Compound, Symmetry, Method, Result
lead monoxide (PbO), No. 11, r2SCAN+rVV10, "lowest optical vibration at Γ 37 cm⁻¹; highest vibration at Γ, with the longitudinal shift 516 cm⁻¹"
BaB2Se6, No. 64, r2SCAN+rVV10, "lowest optical vibration at Γ 17 cm⁻¹; highest vibration at Γ, with the longitudinal shift 654 cm⁻¹"
NaScS2, R3m, r2SCAN+rVV10, "lowest optical vibration at Γ 130 cm⁻¹; highest vibration at Γ, with the longitudinal shift 394 cm⁻¹"
TlSbO2, No. 15, r2SCAN+rVV10, "lowest optical vibration at Γ 55 cm⁻¹; highest vibration at Γ, with the longitudinal shift 632 cm⁻¹"
Bi2SeS2, R-3m, r2SCAN+rVV10, "lowest optical vibration at Γ 42 cm⁻¹; highest vibration at Γ, with the longitudinal shift 260 cm⁻¹; mean frequency of the polar vibrations 85 cm⁻¹"
GaTeCl, No. 58, r2SCAN+rVV10, "lowest optical vibration at Γ 23 cm⁻¹; highest vibration at Γ, with the longitudinal shift 380 cm⁻¹"
Cs2HfO3, Cmcm, r2SCAN+rVV10, "lowest optical vibration at Γ 49 cm⁻¹; highest vibration at Γ, with the longitudinal shift 727 cm⁻¹"
Cs2KSc3Hf2S10, Cm, r2SCAN+rVV10, "lowest optical vibration at Γ 19 cm⁻¹; highest vibration at Γ, with the longitudinal shift 370 cm⁻¹"
Sc3SbO6, No. 147, r2SCAN+D4, "lowest optical vibration at Γ 75 cm⁻¹; highest vibration at Γ, with the longitudinal shift 763 cm⁻¹; least principal static permittivity 8.94"
Cd3Si6P8, No. 212, r2SCAN+rVV10, "lowest optical vibration at Γ 51 cm⁻¹; highest vibration at Γ, with the longitudinal shift 525 cm⁻¹"
Ag2GeS3, No. 36, r2SCAN+rVV10, "lowest optical vibration at Γ 23 cm⁻¹; highest vibration at Γ, with the longitudinal shift 444 cm⁻¹; mean frequency of the polar vibrations 98 cm⁻¹"
ZrAs, Fm-3m, DFT-r2SCAN, "lowest optical vibration at Γ 227 cm⁻¹; highest vibration at Γ, without the longitudinal shift 227 cm⁻¹"